Computed values

We ran PET-MAD-S 1.6 (machine-learned potential) on the (100) facet of Cs$_{2}$SnTe$_{4}$Zn in I$\bar{4}$2m, No. 121 (film thickness 4.5 Å) and found that its surface energy is 0.21 J/m2. We ran MS-B86bl on the (010) facet of Ge$_{2}$Pd$_{2}$Pt in Cmc2$_{1}$, No. 36 (film thickness 13.6 Å) (remark: doubtful: it includes the strain energy of another functional's geometry) and found that its surface energy is 1.02 J/m2. When the (100) facet of Cu$_{3}$La$_{3}$Ni in C2/m, No. 12 (film thickness 10.0 Å) is calculated with hybrid DFT (HSE06) (remark: doubtful: it includes the strain energy of another functional's geometry), the surface energy is 1.06 J/m2. When the (100) facet of CuRh$_{3}$ in I4/mmm, No. 139 (film thickness 9.3 Å) is calculated with hybrid DFT (HSE06) (remark: doubtful: it includes the strain energy of another functional's geometry), the surface energy is 2.26 J/m2. We ran HSEsol on the (100) facet of Ag$_{4}$Ti in I4/m, No. 87 (film thickness 6.4 Å) (remark: doubtful: it includes the strain energy of another functional's geometry) and found that its surface energy is 1.78 J/m2. When the (11$\bar{2}$0) facet of CrI$_{6}$TlV in P312, No. 149 (film thickness 10.6 Å) is calculated with MACE-MPA-0 (machine-learned potential), the surface energy is 0.13 J/m2. We ran PET-OMat-S (machine-learned potential) on the (10$\bar{1}$0) facet of MnNi$_{5}$ in P$\bar{6}$2m, No. 189 (film thickness 14.8 Å) and found that its surface energy is 2.46 J/m2. When the (0001) facet of La$_{2}$PPd$_{6}$ in R$\bar{3}$m, No. 166 (film thickness 17.0 Å) is calculated with DFT (r2SCAN), the surface energy is 1.03 J/m2.